Within PET-MAD-S 1.6 (machine-learned potential), HfZn3AlGa2 (No. 15) is found to have a polycrystalline transverse sound velocity of 2.571 km s⁻¹ and a Debye temperature (elastic) of 326.0 K.
MoN (Pm-3m) was studied in GGA-PBEsol, where its polycrystalline transverse sound velocity equals 5.027 km s⁻¹ and its Debye temperature (elastic) equals 740.6 K.
Within PET-OMat-S (machine-learned potential), HfZr3Mo2Si4 (Cm) is found to have a polycrystalline transverse sound velocity of 3.834 km s⁻¹ and a Debye temperature (elastic) of 490.6 K.
RuPt6Ni (No. 123) was studied in GGA-PBEsol, where its polycrystalline transverse sound velocity equals 2.320 km s⁻¹ and its Debye temperature (elastic) equals 319.5 K.
Within GGA-PBEsol, HfSn2GeO8 (No. 65) is found to have a polycrystalline transverse sound velocity of 3.689 km s⁻¹ and a Debye temperature (elastic) of 542.2 K.
BaLiSi (No. 194) was studied in GGA-PBEsol (remark: doubtful), where its polycrystalline transverse sound velocity equals 1.356 km s⁻¹.
FeCo2Pt5 (No. 8) was studied in EAM (force field), where its polycrystalline transverse sound velocity equals 2.000 km s⁻¹ and its Debye temperature (elastic) equals 282.8 K.
Within r²SCAN, TiTaNiGa5 (No. 123) is found to have a polycrystalline transverse sound velocity of 2.935 km s⁻¹ and a Debye temperature (elastic) of 393.9 K.